DFT results

* MoTiTe4 [P2/m, monoclinic]: PBEsol+DMFT theoretical Eg 0.00 eV
* KRbU2O6 [Fm-3m, cubic]: sX-LDA theoretical Eg 3.52 eV
* WSnS2Se2 [R3m, rhombohedral], at 3 GPa: HSE06+D3(BJ) (remark: doubtful) theoretical Eg 0.24 eV
* PdNi6Si4 [P3m1, trigonal], at the lattice parameters of PdNi6Ge4: DFT (r2SCAN) theoretical Eg 0.00 eV
* Li2ThBi2 [P-3m1, trigonal], at 1 GPa: LDA (VWN) theoretical Eg 0.43 eV
* AlCl2Br [C2/m, monoclinic]: r2SCAN+D3(BJ) theoretical Eg 5.32 eV
* Zr27O49 [P3m1, trigonal], +1.6% biaxial strain parallel to (11-20), zero out-of-plane strain: r2SCAN+SOC (remark: doubtful: the cells may differ in a second way, such as a distortion that only some of them made, so their differences needn't come from the stated change) theoretical Eg 0.00 eV
* Sm4SbSe3 [I4/mmm, tetragonal], ε_biax = -2% in the (001) plane: HISS theoretical Eg 0.00 eV
* CoTeMoO6 [P2_12_12, orthorhombic]: hybrid DFT (HSE06) (remark: not the ground state) theoretical Eg 3.31 eV
* Ir7Co [Fm-3m, cubic]: DFT (PBEsol) theoretical Eg 0.00 eV
* Sr3Mg2P4 [C2/m, monoclinic]: r2SCAN0 (remark: doubtful) theoretical Eg 1.35 eV
* AlRuO3 [Pm-3m, cubic]: PBEsol+DMFT theoretical Eg 0.00 eV
* Ca2ScAuS6 [Fm-3m]: hybrid DFT (HSE06) theoretical Eg 0.00 eV
* WCo2Ni [P4/mmm]: BLYP theoretical Eg 0.00 eV
* ZrNb2Pt [Ama2], at 6 GPa: hybrid DFT (HSE06) theoretical Eg 0.00 eV
* ZnSi5 [Cmmm, orthorhombic]: vdW-DF3-opt1 theoretical Eg 0.00 eV